First-principles data

compound & case & functional & remark & result \\
\hline
Ti_Mo-V_Te defect pair in a free-standing 2H-MoTe2 monolayer & - & r2SCAN+rVV10 + spin-orbit coupling & such values missed their lab check & charge-state transition level (+2/+1) referenced to the VBM -0.64 eV; charge-state transition level (+2/+1) under the CBM 1.68 eV; position of the +2/+1 defect transition level relative to E_vac -5.59 eV; charge-state transition level (+1/0) referenced to the VBM 0.01 eV; charge-state transition level (+1/0) under the CBM 1.02 eV \\
baddeleyite-type hafnium oxide & indium–niobium defect pair (In(Hf)–Nb(Hf)), net spin moment: 0 μB for charge 0, 1 μB for charge -1 & r2SCAN & this method missed its lab check & charge-state transition level (0/-1) referenced to the VBM 3.38 eV; charge-state transition level (0/-1) under the CBM 1.21 eV \\